Simulation summary

crystal, space group, method, bulk modulus [GPa]
Pd1 Rh1 Sn1 Zn1, No. 119, r²SCAN, 166
Pd2 Ta1 Te3, No. 11, r2SCAN+rVV10, 37
Hf3 Sb1, No. 82, r²SCAN, 122
Ir4 Mg2 Si4 Sr1, No. 121, r²SCAN, 150
Ag3 Ca4 Zn1, No. 25, r²SCAN, 37
As1 Bi2 Sc2 Sr2, No. 139, r2SCAN+rVV10, 47
Cu3 Sc3 Zr2, No. 71, r²SCAN, 93
inverse perovskite Ti₃InN, -, r²SCAN, 154